Calculated properties

[r2SCAN meta-GGA] amorphous InGaZnO4 quenched at 3 K/ps, In atom (bonded to 6 O; 3.92 Å from the defect) (the lower in coupling of 2 such) at an O vacancy holding one H (charge +1; as H on metal; the missing O was bonded to 2 In and 1 Ga; nearest metals Ga at 1.8 Å, In at 2.0 Å, In at 2.4 Å, Zn at 3.2 Å and Zn at 3.3 Å) (remark: such values missed their lab check, which had only other elements; a learned potential made the glass): C_Q(¹¹⁵In) = -211 MHz, η (EFG) = 0.15
[HSE06 on r2SCAN geometries] In-Ga-Zn oxide (amorphous, 2:1:1 metal atomic ratio), In atom (with a share of the trapped electrons; neighbours O at 2.19, 2.20, 2.23 and 2.25 Å; nearest metal In at 2.89 Å; 4.91 Å from the defect) at interstitial H (charge -1; as a hydroxyl; nearest metals Ga at 2.4 Å, Ga at 2.7 Å, In at 2.7 Å, Ga at 2.8 Å and Ga at 3.1 Å) (remark: such values missed their lab check, which had only other elements; a learned potential made the glass; the structure isn't a minimum in HSE06; it may ionize in a larger cell; metals trap two of the electrons, and in HSE06 such forms are almost never as stable as charge +1): C_Q(¹¹⁵In) = -240 MHz, η (EFG) = 0.86
[HSE06 on r2SCAN geometries] non-crystalline In-Ga oxide of metal composition In:Ga = 3:1, In atom (neighbours O at 2.15, 2.16, 2.18, 2.22, 2.22 and 2.27 Å; nearest metal In at 3.25 Å; 2.56 Å from the defect) at interstitial H (charge +1; as a hydroxyl; nearest metals In at 2.5 Å, In at 2.6 Å, In at 2.8 Å, In at 2.9 Å and In at 2.9 Å) (remark: such values missed their lab check, which had only other elements; a learned potential made the glass): C_Q(¹¹⁵In) = 160 MHz, η (EFG) = 0.37